Simulation summary

According to DFT (r2SCAN), trigonal Hf₂WCN₂ (space group P3m1) has a bulk modulus B of 287 GPa.
According to DFT-PBEsol, tetragonal strontium rhodium germanide SrRh₂Ge₂ (space group I4/mmm) has a bulk modulus B of 98 GPa.